Simulation summary

Ti3AuN [Pm-3m], +2% biaxial strain in the (001) plane
functional: MS1
magnetic moment per atom: 0.21 μB per atom

TiAg5 [P4/mmm], on the lattice of HfAg5
functional: HSE
magnetic moment per atom: 0.24 μB per atom

MnIrCoGe [F-43m], at 3 GPa
functional: GGA-PBEsol
magnetic moment per atom: 1.25 μB per atom

Sr2FeCuO6 [R-3, no. 148], on the lattice of Sr2FeAuO6
functional: rev-vdW-DF2
magnetic moment per atom: 0.37 μB per atom